First-principles data

Calculations on Zr2RhIr (Pm) with DFT-r2SCAN yield a D(E_F) with spin-orbit interaction of 0.61 per eV per atom and a cohesive energy including spin-orbit coupling of 6.60 eV/atom.
With DFT-r2SCAN, we obtain for Mg5HfIn6 (Immm) a D(E_F) with spin-orbit interaction of 0.40 per eV per atom.
With r2SCAN+rVV10, we obtain for HgBi2 (P-3m1) a D(E_F) with spin-orbit interaction of 0.44 per eV per atom.
With r2SCAN+rVV10, we obtain for La3SnN2 (Pmmn) a D(E_F) with spin-orbit interaction of 0.53 per eV per atom.